MACE-MPA-0 (machine-learned potential) run on Sc₂BiSb in P6̄m2 finished: S-wave velocity of the polycrystalline material = 2.371 km s⁻¹, Debye temperature ΘD from the average sound velocity = 262.4 K
vdW-DF run on Rb4HfSe4 in I-42m finished: computed minimum direct energy gap = 1.801 eV
HSE06+D3 run on SiHBr3 in P63, at 8 GPa finished: a = 6.621 angstrom, c = 5.471 angstrom, theoretical density = 4.298 g cm⁻³, mean nearest-neighbor separation = 1.882 angstrom, minimum first-shell coordination distance d_min of Si = 1.450 angstrom, largest Si–ligand distance in the first coordination shell = 1.450 angstrom
PET-OMat-S (machine-learned potential) run on Ti₅Cr₃ in P4/mmm finished: polycrystalline shear modulus in the Voigt-Reuss-Hill approximation = 21.68 GPa, Young's modulus E in the Hill approximation = 61.10 GPa, elastic stiffness constant C11 = 178.2 GPa, elastic stiffness constant C12 = 86.43 GPa, elastic stiffness constant C13 = 84.73 GPa, elastic stiffness constant C33 = 145.2 GPa
r²SCAN run on wurtzite CdTe finished: electron effective mass m* = 0.09 m0 [measured: CdTe (phase not stated): electron mass 0.096 m_e (at Γ)]
HSE06 run on Mg₆SeS₂Te₃ in P31m finished: electron effective mass m* = 0.24 m0
vdW-DF2 run on Pd3Ni3Ag2AuGa6 in R3 (remark: doubtful: it includes the strain energy of another functional's geometry) finished: formation enthalpy = -0.04 eV per atom
PBEsol run on CuMoO4-III in P-1 (remark: not the ground state; doubtful) finished: magnetic moment per atom = 0.15 μB per atom
SevenNet-0 (machine-learned potential) run on Ta2VFe3 in R-3m finished: volume = 13.4 Å³ per atom
HSE06 run on Cd₄TaNbO₉ in P3c1 finished: computed band gap Eg = 3.86 eV
LDA run on YSH in P6̄m2 finished: formation enthalpy = -1.81 eV per atom
revTPSS run on VRe in Pm3̄m finished: formation enthalpy = -0.37 eV per atom